First-principles data

With transition-state theory on rev-vdW-DF2//r²SCAN+rVV10, we obtain for the reaction Hf(NMe2)4 → Hf(NMe2)3* + NMe2* (Hf(NMe2)4 = tetrakis(dimethylamido)hafnium) at a full inhibitor layer of (dimethylamino)trimethylsilane (bound by SiMe3(NMe2) → SiC4H12N* + CH3*; 0.9 per nm²) on pristine amorphous Al$_2$O$_3$ (1.11 nm² cell, gas at 10 Pa) (remark: not checked against measurements; an unconfirmed saddle; one patch of a glass that a learned potential made; the product can fall back, so it assumes a further step that takes 1 s; with estimated vibrations) a log10 of net reaction events per site per second at 150 °C, disregarding competing reactions of -17.0, a log10 of net reaction events per site per second at 250 °C, disregarding competing reactions of -17.5 and a log10 of net reaction events per site per second at 350 °C, disregarding competing reactions of -17.8.
With transition-state theory on ωB97M-V//r²SCAN+rVV10, we obtain for the reaction O-H* + HfCp2Me2 → O-Hf(C5H5)2Me* + CH4 (HfCp2Me2 = bis(cyclopentadienyl)dimethylhafnium) at a full inhibitor layer of butanethiol (bound by BuSH + OH* → C4H9S* + H2O; 3.3 per nm²) on amorphous HfO$_2$ with 6.7×10¹⁴ OH/cm² (1.19 nm² cell, gas at 10 Pa) (remark: not checked against measurements; a spectator ligand has slipped on or left its metal; a surface atom is drawn up, over an unknown barrier; an unconfirmed saddle; one patch of a glass that a learned potential made; the separated products may be too high; with estimated vibrations) a log10 of net reaction events per site per second at 150 °C, disregarding competing reactions of -24.9, a log10 of net reaction events per site per second at 250 °C, disregarding competing reactions of -20.7 and a log10 of net reaction events per site per second at 350 °C, disregarding competing reactions of -17.8.
With transition-state theory on rev-vdW-DF2//r²SCAN+rVV10, we obtain for the reaction PH3 → PH2* + H* (with the H going to the surface's O, opening one of the surface's Si-O bonds) on amorphous SiO$_2$ with 4.1×10¹⁴ OH/cm² (1.45 nm² cell, gas at 10 Pa) (remark: this method missed its lab check on sticking probabilities; one patch of a glass that a learned potential made; the product can fall back, so it assumes a further step that takes 1 s; the slab has a lower form) a log10 of net reaction events per site per second at 150 °C, disregarding competing reactions of -21.2, a log10 of net reaction events per site per second at 250 °C, disregarding competing reactions of -19.1, a log10 of net reaction events per site per second at 350 °C, disregarding competing reactions of -17.8 and a log10 of net reaction events per site per second at 450 °C, disregarding competing reactions of -16.8.
With transition-state theory on rev-vdW-DF2//r²SCAN+rVV10, we obtain for the reaction MoO2Br2 → MoO2Br2(HO)* (in which the surface's Si-O bond parts, with what it took from the surface in brackets) on β-Si3N4(0001) with 6.0 OH and 6.0 NH per nm² (1.50 nm² cell, gas at 10 Pa) (remark: this method missed its lab check on sticking probabilities; the product can fall back, so it assumes a further step that takes 1 s; the slab has a lower form; with estimated vibrations) a log10 of net reaction events per site per second at 150 °C, disregarding competing reactions of -11.0, a log10 of net reaction events per site per second at 250 °C, disregarding competing reactions of -9.7, a log10 of net reaction events per site per second at 350 °C, disregarding competing reactions of -10.2 and a log10 of net reaction events per site per second at 450 °C, disregarding competing reactions of -10.7.
Calculations on the reaction [C4H7O]* + Hf(OtBu)4 → OtBu* + [C4H7O]Hf(OtBu)3* (Hf(OtBu)4 = tetrakis(tert-butoxo)hafnium) at a full inhibitor layer of butanal (bound by butanal → C4H7O* + ½ H2; 3.8 per nm²), less one molecule per cell, on clean Ru(0001) surface (1.57 nm² cell, gas at 10 Pa) with transition-state theory on optB88-vdW//r²SCAN+rVV10 (remark: not checked against measurements; with estimated vibrations) yield a log10 of net reaction events per site per second at 150 °C, disregarding competing reactions of -17.9, a log10 of net reaction events per site per second at 250 °C, disregarding competing reactions of -14.9 and a log10 of net reaction events per site per second at 350 °C, disregarding competing reactions of -13.3.
Calculations on the reaction Mo(CO)6 → Mo(CO)5* + CO* at a full inhibitor layer of butanal (bound by butanal → C4H7O* + ½ H2; 4.0 per nm²) on clean W(110) surface (1.48 nm² cell, gas at 10 Pa) with transition-state theory on rev-vdW-DF2//r²SCAN+rVV10 (remark: not checked against measurements; from a constrained structure, not a true saddle; the inhibitors move aside, over an unknown barrier; the product can fall back, so it assumes a further step that takes 1 s; with estimated vibrations) yield a log10 of net reaction events per site per second at 150 °C, disregarding competing reactions of -15.7, a log10 of net reaction events per site per second at 250 °C, disregarding competing reactions of -13.4 and a log10 of net reaction events per site per second at 350 °C, disregarding competing reactions of -13.2.
Calculations on the reaction [C4H9S]* + Zr(NMe2)4 → NMe2* + [C4H9S]Zr(NMe2)3* (Zr(NMe2)4 = tetrakis(dimethylamido)zirconium) at a full inhibitor layer of butanethiol (bound by BuSH → C4H9S* + ½ H2; 6.1 per nm²) on bare Cu(111) (1.48 nm² cell, gas at 10 Pa) with transition-state theory on optB88-vdW//r²SCAN+rVV10 (remark: not checked against measurements; a higher saddle may lie on the way; a product has no bond to the surface, and might desorb; a surface atom is drawn up, over an unknown barrier; an inhibitor lifts off the surface, over an unknown barrier; from a constrained structure, not a true saddle; the product can fall back, so it assumes a further step that takes 1 s; with estimated vibrations) yield a log10 of net reaction events per site per second at 150 °C, disregarding competing reactions of -36.0, a log10 of net reaction events per site per second at 250 °C, disregarding competing reactions of -32.5 and a log10 of net reaction events per site per second at 350 °C, disregarding competing reactions of -30.0.